{"formula": "Si(110) covered with hydrogen except at the reacting site", "case": "band of the bend of SiH bonded to three Si (4 modes per cell) at the reacting site after the step Cl* + H* → HCl(g) (at two bonded surface atoms (Si-Cl and Si-H)), 1.3 nm² cell", "xc": "rev-vdW-DF2", "remark": "not checked against measurements; the product may have lower forms", "IR intensity per cell with the field normal to the surface [km/mol]": 2.2}
{"formula": "SiO2(101) (α-cristobalite, 4.9 single silanols/nm²)", "case": "band of the O-H stretch of weakly hydrogen-bonded OH bonded to Si (one mode per cell) at the reacting site before the step O-H* + Si(nPr)Cl3 → O-Si(nPr)Cl2* + HCl, 1.6 nm² cell", "xc": "r2SCAN+rVV10", "remark": "not checked against measurements", "IR intensity per cell with the field normal to the surface [km/mol]": 18}